## unsupported 6-cation-layer (100) slab cleaved from ferroelectric o-Hf0.5Zr0.5O2 (Pca21), polar axis c, Hf and Zr in alternate planes, 1×2 cell, bare, doped with 1 Y for Hf and 1 interstitial H per 51 Å² cell, dopants in the middle layers
r2SCAN+rVV10 results
remark: not checked against measurements; the doped film is only metastable; its sign can depend on which middle layer the dopants took
ΔE_vac(doped) − ΔE_vac(undoped), both taken as the originally higher-E_vac face minus the originally lower one: -0.33 eV

## free-standing (101) slab of tetragonal (P42/nmc) Hf0.5Zr0.5O2 with 6 cation layers, indexed on a 3.6 × 3.6 × 5.2 Å cell, Hf and Zr in alternate planes, with 2 H2O taken up on each face, doped with 1 Sr for Hf and 1 O vacancy per 45 Å² cell, dopants in the middle layers
r2SCAN on r2SCAN+rVV10 geometries results
remark: not checked against measurements; sensitive to the arrangement of H; its sign can depend on which middle layer the dopants took
ΔE_vac(doped) − ΔE_vac(undoped), both taken as the originally higher-E_vac face minus the originally lower one: -0.08 eV